Simulation summary

We ran hybrid DFT (HSE06) on substitutional Sb on the Sn site neighboring substitutional Zn on the Sn site in rutile SnO2 and found that its transition level above valence band (+2/+1) is 0.06 eV, its transition level below conduction band (+2/+1) is 2.78 eV, its transition level above valence band (+1/0) is 0.47 eV, its transition level below conduction band (+1/0) is 2.37 eV, its transition level above valence band (0/-1) is 0.94 eV and its transition level below conduction band (0/-1) is 1.90 eV.